Simulation summary

Within r2SCAN+SOC, In2LaRh2Zn [Cccm] (remark: doubtful: the cell and its end members may not have kept one structure) is found to have an energy of mixing from LaRh2Zn3 and LaRh2In3 in the P6/mmm structure of 12.19 meV/atom.